RPBE//r²SCAN+rVV10 predicts that the reaction H(g) → H(surface) on Au(100) slab, initially bare, with H surface coverage of 8.9 atoms per square nanometre (1.34 nm² cell) (remark: r2SCAN+rVV10 missed its lab check) has a mean energy of reaction for building up this coverage from zero of -2.02 eV.
rev-vdW-DF2 predicts that P(CH3)3 adsorbed on the θ-phase CuAl2 (101) surface, Al/Cu-terminated (1.41 nm² cell) has a work function at a coverage of 0.7 per nm² of 3.56 eV, an adsorbate Bader charge, averaged over the adlayer, at 0.7 adsorbates/nm² of -0.03 e, a work function at a coverage of 1.4 per nm² of 3.00 eV, an adsorbate Bader charge, averaged over the adlayer, at 1.4 adsorbates/nm² of 0.02 e, a work function at a coverage of 2.1 per nm² of 2.63 eV and an adsorbate Bader charge, averaged over the adlayer, at 2.1 adsorbates/nm² of 0.01 e.
r2SCAN predicts that W on Al's site in luzonite Ga3AlAs4 (P-43m) (an ordered alloy) (remark: this charge state isn't settled) has a closest tungsten–arsenic distance, charge state 0 of 2.45 Å and a magnitude of the W displacement from its lattice site for defect charge 0 of 0.01 Å.
rev-vdW-DF2 predicts that the band of the Si-O stretch of OH bonded to Si (mixed with the motion of the slab's own bonds; the lower in wavenumber of 2 such; one mode per cell) at the reacting site after the step O-H* + SiH3(NiPr2) → O-SiH3* + HNiPr2 on OH-terminated α-cristobalite SiO2(101) with 4.9 single Si-OH groups per nm² (1.6 nm² cell) (remark: not checked against measurements; another conformer than in r2SCAN+rVV10; the product may have lower forms) has an IIR per cell (E ⊥ surface) of 20 km/mol.
r2SCAN predicts that migration of the S interstitial in TaN (P-6m2) (at rest S takes a site of N and pushes that atom out, at the highest saddle for diffusion within the (001) plane, S next to 3 N and 3 Ta) has a lower vibrational energy ħω of S perpendicular to the migration path (host atoms fixed) of 58 meV and an energy ħω of the higher of the two S modes transverse to the diffusion path (frozen lattice) of 79 meV.
HSE06 gives the Al-W pair (Al_{Hf}–W_{Hf}) in ordered Hf0.5Zr0.5O2 (Pc) (polar orthorhombic phase, Hf and Zr in alternate (001) planes, charge -2, spin 3/2, about C1 symmetry, nucleus: W with 6 O at 2.07 to 2.17 Å, part of the defect and with the most spin) a net spin within the atom's Voronoi cell of 2.215 electrons, a s-orbital spin population in the atom's PAW sphere of 0.122 electrons, an atomic p spin population ρp (PAW sphere) of 0.006 electrons, a Nd↑ − Nd↓ in the atom's PAW sphere of 2.042 electrons and a f component of the site's PAW-sphere spin magnetisation of 0.002 electrons.
B3LYP-D4/C-PCM predicts that the intermediate in the aqueous cleavage of the Ge-O bond of Ge(GeH3)2(OH)-OGeH3 (a cluster model of germanium's native oxide) by acid hydrolysis with H3O⁺ (3 further explicit waters, etchant at 1 mol/L, associative path; at this point: adduct) has a d(Ge–O) for the bond to the leaving group of 1.986 Å.
HSE06 at r²SCAN's lattice gives Ti on Si's site next to interstitial F in 4H-SiC (P63mc) (4H polytype, charge +1, nearly C3v symmetry, local vibrational mode: the only one, mainly a stretch of C-F) (remark: may lie within the host's longitudinal optical band) a harmonic frequency of 1045 1/cm.
r²SCAN+rVV10 gives the reaction Se-Se + HF → Se-F + H-Se of one molecule with one Se-Se bond in glassy As2Se3 (at one 2.35 Å bond picked for a low transition state, for a low product and as typical, with the attacked Se bonded to 1 Se and 1 As, and the leaving Se to 1 Se and 1 As at an angle of 101° to the bond) (remark: not checked against measurements; a learned potential made the glass) an energy of the pre-reaction complex relative to the gas-phase molecule and the bare glass of -0.31 eV.
r²SCAN+rVV10 gives antipolar orthorhombic (Pbca) HfO2 with In on 6.25% of the cation sites and compensating vacancies on 1.56% of the O sites (clamped to the polar phase's (001) plane at 0% biaxial strain, in its own lowest orientation, one quasi-random Hf30In2O63 cell) (remark: not checked against measurements) a shortest edge length of the pseudo-cubic unit cell of 5.028 Å, an intermediate pseudocubic lattice parameter of 5.042 Å and a longest edge of the pseudocubic cell of 5.232 Å.
PBEsol predicts that the band of the wag of SH2 bonded to Zn (mixed with the rock of SH2 bonded to Zn; the lower in wavenumber of 2 such; 2 modes per cell) at the reacting site before the step S-H* + HfCl4 → S-HfCl3* + HCl on sphalerite-type ZnS(110) with a 2:1 mix of molecular and dissociated (SH + H) H2S, totaling one molecule per surface Zn (1.2 nm² cell) (remark: not checked against measurements; rough, from few k-points) has an infrared intensity per cell, sum of the two in-plane polarizations of 52 km/mol.
PBEsol on r²SCAN geometries predicts that Sb migration by the vacancy mechanism in ZrN (Fm-3m) (on N's site, paired with a vacancy of N) (remark: not checked against measurements) has an impurity–vacancy binding energy (positive if attractive) of 0.19 eV.
G0W0@ωB97X-D3(BJ)//ωB97X-D3(BJ) predicts that gaseous C2HF (name: fluoroacetylene) has a binding energy of occupied level 1, counted from the highest, with levels of like energy grouped of 11.4 eV, a binding energy of occupied level 2, counted from the highest, with levels of like energy grouped of 18.3 eV and a binding energy of occupied level 3, counted from the highest, with levels of like energy grouped of 18.3 eV.
r²SCAN+rVV10//rev-vdW-DF2 gives the reaction Ni(CH2CHCH2)2* → Ni(CH2CHCH2)* + CH2CHCH2* on Ni-terminated δ-Ni2Si(100) (axes b < a < c) precovered with 4.8 I per nm² (1.05 nm² cell) (remark: the same calculation in rev-vdW-DF2 missed its lab check on clean surfaces' barriers; the layer rearranges into a higher form than its reference, and a lower one may exist) a TS energy vs. gas-phase reactant of -0.96 eV.
harmonic transition-state theory on optB88-vdW//rev-vdW-DF2 predicts that the reaction Ir(cod)(Cp)* + H* → Ir(cod)* + CpH* on Ir(211) (cod: 1,5-cyclooctadiene) (remark: the same calculation in rev-vdW-DF2 missed its lab check on barriers; an adsorbate's ring lies on the surface, and has nearly left its metal; the saddle is only one stage's, and another may be higher; the barrier may be far too high, as the path may not begin at the reactant's lowest pose; DFT didn't follow the whole path) has a log10 of the forward reaction rate per site in s⁻¹ at unit coverages and 200 °C of -15.9, a log10 of the forward reaction rate per site in s⁻¹ at unit coverages and 300 °C of -10.8 and a log10 of the forward reaction rate per site in s⁻¹ at unit coverages and 400 °C of -7.2.
r2SCAN gives a Ga atom (bonded to 4 O; 2.84 Å from the defect) at an O vacancy holding one H (charge -1; as H on metal; the missing O was bonded to 1 In, 1 Ga and 1 Zn; nearest metals In at 1.9 Å, Ga at 2.0 Å, Zn at 2.4 Å, In at 2.5 Å and Ga at 3.0 Å) in amorphous In-Ga-Zn oxide (In:Ga:Zn = 3:2:1) (remark: such values missed their lab check; a learned potential made the glass; it may ionize in a larger cell; metals trap two of the electrons, and in HSE06 such forms are almost never as stable as charge +1; includes a lasting rearrangement of the glass; the sign means little, as η is near 1) a nuclear quadrupole coupling constant C_Q of ⁷¹Ga of -15.7 MHz and an asymmetry ηQ of the quadrupole coupling tensor of 0.96.
r2SCAN predicts that a regular Si-Si bond near the SiO2/relaxed Si0.5Ge0.5(001) interface (0.7 Å into the Si0.5Ge0.5 from interface 2, total charge 0, reaction: Si-Si + H2O → Si-OH + H-Si) (remark: one path at one site in one model; not checked against measurements) has a forward activation energy of 1.75 eV, a reverse energy barrier of 1.55 eV and an energy of the final state relative to the initial state of 0.20 eV.
DD-PBE0 on HSE06 geometries gives the Hf-Si pair (Hf_{Al}–Si_{Al}) in theta-Al2O3 (C2/m) (charge -1, spin 1/2, on the Al site with 4 O at a mean 1.77 Å and the Al site with 6 O at a mean 1.93 Å, about Cs symmetry, nucleus: Hf with 6 O at 2.03 to 2.35 Å, part of the defect and with the most spin) a net spin within the atom's Voronoi cell of 0.308 electrons.
HISS predicts that Ga on As's site next to interstitial H in zinc-blende GaAs (F-43m) (net spin 0 μB at charge +1 and 1 μB at charge 0) (remark: the spin is unsure; such values missed their lab check) has a relaxation energy in charge state +1, from the equilibrium geometry of charge state 0 of 0.33 eV, a Huang–Rhys factor for lattice relaxation after the charge-state change 0 → +1, evaluated in charge state +1 of 24, an effective mode energy in charge state +1, one-dimensional +1/0 configuration coordinate of 13 meV, a relaxation energy in charge state 0, from the equilibrium geometry of charge state +1 of 0.63 eV, a Huang–Rhys factor for lattice relaxation after the charge-state change +1 → 0, evaluated in charge state 0 of 30 and an effective mode energy in charge state 0, one-dimensional +1/0 configuration coordinate of 21 meV.
HSE06 predicts that an As vacancy near the pseudomorphic Al0.25Ga0.75As/GaAs(001) interface (2.1 Å into the Al0.25Ga0.75As from interface 1, at a site bonded to 1 Al + 3 Ga) (remark: one site in one model) has a net spin moment of the cell at charge 0 of 1 μ_B, a shortest distance between neighboring atoms across the vacancy, Al-Ga, charge state 0 of 3.02 Å and a largest atomic Hirshfeld spin population, on Ga, charge state 0 of 0.23 μ_B.
r²SCAN+rVV10 gives the reaction SnCl2(g) → SnCl2* (addition to dangling bonds; the Sn atom bridges the two sites) at neighbouring atoms of two dimers in one row (bare Ge and bare Ge) on adsorbate-free Ge(001)-(2×1) (2.56 nm² cell) (remark: one of the step's bonds has already formed) a ΔZPE_ads before reaction of 0.03 eV.
LC-ωPBE-D3(BJ)/SMD//B3LYP-D4 with no outer waters gives the aqueous conversion of [Pb(C2H5O7P2)(H2O)3]⁻ (roughly square pyramidal, singlet, ligand bound by 2 phosphoryl O, protonated at alcohol O and phosphoryl O) to [Pb(C2H5O7P2)]⁻ (trigonal pyramidal, singlet, ligand bound by 3 phosphoryl O, protonated at alcohol O and phosphoryl O) (balanced by liquid water; ligand, in any protonation state: 1-hydroxyethane-1,1-diphosphonate) (remark: not checked against measurements) a standard free energy change ΔG° at 25 °C of -32.4 kJ/mol.
PBEsol ΔSCF on r²SCAN+rVV10 geometries predicts that a C atom (bonded to 3 H and C) of intact adsorbed HNEtMe on clean (0001) surface of ruthenium (coverage 0.99 per nm²) (remark: not checked against measurements) has a core-level C 1s binding-energy shift (relative to C bonded to 3 H and C in gaseous HNEtMe, after adding the adsorbate-free surface's work function) of -0.88 eV.
ωB97M-V/SMD//B3LYP-D4 gives HF2⁻ attack on an AlF2(H2O)-OAl(OH)2(H2O) cluster representing Al2O3 with Al–O bond rupture in aqueous medium (3 further explicit waters, etchant at 1 mol/L, a path on which the metal first binds the new group) (remark: this method missed its lab check; the metal has fewer neighbors than in many solids, so may react far more easily than its film; the metal may hold too few waters; ωB97M-V's barriers on metals are below measured ones; forms with a further bridge, which can be much lower, were left out) a Gibbs energy of activation at 25 °C taken as the largest increase from the reactants or any preceding minimum of 37.5 kJ/mol and a log10(k_Eyring/s⁻¹) per bond at 25 °C with 1 mol/L etchant of 6.2.
r2SCAN gives the vacancy-H pair (V_{Ga}–H_{i}) in CuAu-I ordered In0.5Ga0.5As (In and Ga in alternate (001) planes (the real alloy is mostly random), charge -2, Cs symmetry, local vibrational mode: the 3rd highest of 3, a bend or wag of H across its bond to As) (remark: less sure, as it changed much with one k-point) a Δω_harm (H→D at the defect) of -140.1 1/cm and a harmonic isotopic frequency ratio ω_H/ωD (D substituted for the H atom of the defect) of 1.389.
PBE0-D3(BJ)/SMD//B3LYP-D4 predicts that HF2⁻-mediated Si–O bond scission in aqueous SiF3-OAl(OH)2(H2O) (a molecular model of aluminum silicate) (3 further explicit waters, etchant at 1 mol/L, associative path) (remark: this method missed its lab check; in ωB97M-V/SMD it lies below a neighboring minimum, so is no barrier from that side; includes the metal's uptake of water; the metal may hold too few waters; forms with a further bridge, which can be much lower, were left out) has a Gibbs free energy change from the isolated reactants to the second transition state (involving 2 H transfers) at 25 °C of -29.1 kJ/mol.
r²SCAN ΔSCF predicts that an In atom (neighbours O at 1.99, 2.05, 2.06 and 2.07 Å; nearest metal Zn at 3.15 Å; 2.17 Å from the defect) at an O vacancy (charge +2; the missing O was bonded to 4 In; nearest metals In at 2.0 Å, In at 2.2 Å, In at 2.3 Å, In at 2.3 Å and Ga at 3.4 Å) in amorphous mixed oxide of indium, gallium and zinc in the atomic proportions 10:1:1 (remark: not checked against measurements; a learned potential made the glass; without the cell's charged background, about 0.2 eV higher per unit of positive charge) has an In 3d XPS binding energy shift vs. the mean over In atoms in the defect-free film of 0.09 eV.
rev-vdW-DF2 predicts that WOF* → WF* + O* on Si-terminated tetragonal WSi2(112) with 9.6 O/nm² preadsorbed (1.24 nm² cell) (remark: this method missed its lab check on clean surfaces' barriers; the surface itself rearranges; the layer rearranges into a higher form than its reference, and a lower one may exist; the layer has a lower arrangement that the search missed; the barrier may be too high, as the path starts above the reactants' lowest state; the saddle has no imaginary mode on a rigid slab; the search may have missed a lower arrangement of the layer; may include a further rebuilding of the surface; the barrier may be too low, as DFT didn't follow the whole path) has an activation energy from the adsorbed reactant of 2.02 eV.
DLPNO-CCSD(T)/CBS//B3LYP-D4 plus ωB97M-V/SMD solvation gives the aqueous oxidation of the Si-Si bond of SiH2(NH2)-SiH3 (a cluster model of silicon-rich nitride) by HO2⁻ (3 further explicit waters, etchant at 1 mol/L, multistep oxidation) (remark: this method missed its lab check; the change with temperature is unreliable; probably overstates the barrier, as another protonated group would leave first) a log10(k_Eyring/s⁻¹) per bond at 80 °C with 1 mol/L etchant of 5.0.
RPBE on rescaled r²SCAN geometries predicts that a free-standing 0.58 nm diameter [2-1-10] nanowire of Ta2N (P-3m1) (6 atoms per repeat, as Ta4N2) (remark: not checked against measurements) has a formation energy per atom relative to the parent bulk crystal at 0 K of 1.527 eV per atom and an excess energy normalized by the nominal surface area at 0 K of 2.59 J/m2.
r²SCAN+rVV10 predicts that a (111) superlattice composed of the perovskites CaTiO3 and CaHfO3 (3 and 1 cation planes in turn, stress-free, space group P21/c, pseudocubic axes a ≤ b ≤ c) (remark: this method missed its lab check) has a soft-mode frequency ωs in the a direction of 130 1/cm, a frequency of the b-polarised soft phonon of 108 1/cm, a polar soft-mode frequency ωSM along c of 108 1/cm, a soft-mode fraction of the ionic dielectric constant along a of 0.30, a b-axis soft-mode contribution normalized to the b-axis ionic dielectric constant of 0.33 and a soft-mode dielectric strength normalised to the sum over all polar phonons (E ∥ c) of 0.33.
optB86b-vdW on r²SCAN geometries gives vacancy-mediated migration of Sb in Ag (Fm-3m) (on Ag's site, paired with a vacancy of Ag) (remark: not checked against measurements) a migration energy for three-dimensional diffusion of 0.68 eV, an energy of the highest solute–vacancy exchange transition state above the lowest-energy solute–vacancy pair of 0.52 eV and an impurity–vacancy binding energy (positive if attractive) of 0.18 eV.